AlAuS3 (010) (Cc, no. 9), film thickness 11.3 Å by DFT (PBEsol) => average nearest-neighbour interatomic distance 2.260 Å, film thickness (nucleus to nucleus) 9.724 Å, minimum nearest-neighbour distance 2.151 Å
MoS2Se2Ta, free-standing 2D crystal by DFT (r2SCAN) => average nearest-neighbour interatomic distance 2.468 Å, vertical distance between the top and bottom atoms 3.414 Å, lattice parameter a 3.342 Å, lattice constant b 5.784 Å, mean interatomic distance between selenium and its 3 nearest neighbouring atoms 2.574 Å, mean interatomic distance between sulfur and its 3 nearest neighbouring atoms 2.431 Å
MoNbS2Se2 (Pm, no. 6), free-standing 2D crystal, 2 ML by PBE+D3(BJ) => average nearest-neighbour interatomic distance 2.458 Å, vertical distance between the top and bottom atoms 9.405 Å, mean layer spacing 6.073 Å
HfN2W (11-20) (P-6m2, no. 187), film thickness 8.8 Å by DFT (PBEsol) => average nearest-neighbour interatomic distance 2.112 Å, film thickness (nucleus to nucleus) 7.465 Å, minimum nearest-neighbour distance 2.002 Å